First-principles data

* Co5Mo6Si2 (space group C2/m, #12): DFT-r2SCAN cell volume per atom 12.6 Å^3/atom
* Au4Rh4Mn5Si (space group Cmmm, #65): DFT-r2SCAN compression modulus 158 GPa
* ZnTeO4 (space group Pbcn, #60): r²SCAN+rVV10 cell volume per atom 11.1 Å^3/atom
* Hf3Te2 (space group I4/mmm, #139): r²SCAN+rVV10 density 10.60 g/cm3, signed distance to the hull of all other phases (positive above) -31 meV/atom, cohesive energy 5.72 eV atom⁻¹, density of states at the Fermi energy 0.38 per eV per atom
* CaCu5-type Co5Y, interstitial hydrogen atom: DFT-r2SCAN E_bind (single H interstitial) 0.42 eV, volume occupied by a single inserted H atom 3.9 Å^3, net spin moment change of the simulation cell after inserting one hydrogen atom 0.07 μB, net moment loss −ΔM on addition of one H atom -0.07 μB
* CaY2Hf3Te3 (space group I4/mmm): DFT-r2SCAN γ (most stable face and termination) 0.34 J/m2
* cubic ZrBaO3(100): DFT-r2SCAN (remark: on (100), nearest to O) r2SCAN activation energy for H2 dissociation from the gas phase 0.25 eV, kinetic barrier to dissociation of surface-bound H2 with the r2SCAN meta-GGA 0.36 eV, energy of the H2 dissociation transition state with the r2SCAN functional 0.25 eV, final-state energy for H2 dissociation onto adjacent sites (r2SCAN) 0.18 eV
* W4Si8N16F (space group P-6m2, #187): DFT-r2SCAN formation energy per atom -1.12 eV atom⁻¹
* Al2PtRh2Ta3Sb (space group I-4m2, #119): r²SCANh computed smallest direct gap 1.06 eV, computed E_gap with SO coupling 1.03 eV, density 11.24 g/cm3, signed distance to the hull of all other phases (positive above) 94 meV/atom
* CuNa3Te2 (space group I4132, #214): r²SCAN+rVV10 magnetic moment per atom 0.00 Bohr magnetons per atom
* IrCsAs2Se6 (space group C2/m, #12): DFT-HSE06 computed smallest direct gap 1.21 eV
* Ir7Ta(111) (space group P4/mmm, #123): DFT-r2SCAN surface energy σ 2.85 J/m2
* Ni9CdInSnN3 (space group R3m): DFT-r2SCAN cell volume per atom 11.6 Å^3/atom
* ZnSr2Ge (space group P21/m, #11): DFT-r2SCAN formation energy per atom -0.52 eV atom⁻¹
* PbScS2 (space group R-3m): DFT-r2SCAN formation energy per atom -1.44 eV atom⁻¹
* SnCa4As4 (space group P-43n, #218): DFT-r2SCAN computed band gap Eg 0.96 eV